Calculated properties

crystal & theory & remark & Schottky barrier height for electrons [eV] & Schottky barrier height for holes [eV] \\
\hline
Cmcm CaAg(010) on P63mc CdS(10-10) & r2SCAN+rVV10 with HSE06 band edges & this method failed a lab check: a barrier's change between two metals on one substrate & -0.26 & 2.45 \\